First-principles data

| formula | symmetry | functional | remark | formation energy [eV per atom] |
|---|---|---|---|---|
| hexagonal WPt₅ | P6̄2m | GGA-PBEsol | - | -0.19 |
| monoclinic Cs₂GeS₃ | C2/m | optB88-vdW | - | -1.17 |
| tetragonal K₂SCl₄IBr | I4 | DFT-LDA | doubtful: it includes the strain energy of another functional's geometry | -1.16 |
| Al2Ga2P2AsSb | Pmm2 | GGA-PBEsol | - | -0.33 |
| hexagonal CaP | P6̄m2 | r²SCAN | - | -1.23 |
| rhombohedral Sr₄As₂HBr | R3̄m | PET-OMAD-S+D3(BJ) (machine-learned potential) | - | -1.30 |
| rhombohedral La₂ScAlO₆ | R3̄ | optB86b-vdW | doubtful: it includes the strain energy of another functional's geometry | -3.69 |
| trigonal Zr₂SSeTe₂ | P3m1 | HSE06+D3(BJ) | - | -1.37 |
| monoclinic CdBr₃ | C2 | r²SCAN | doubtful: it relaxed to a cell whose proportions differ from the given one's by over 8% | -0.88 |
| tetragonal W₅Ru₃ | P4̄m2 | HSE | - | 0.13 |
| cubic BeMg₃Te₄ | P4̄3m | MACE-MPA-0 (machine-learned potential) | - | -0.74 |
| trigonal MoVS₂Se₂ | P3m1 | HSE06+D3(BJ) | - | -0.95 |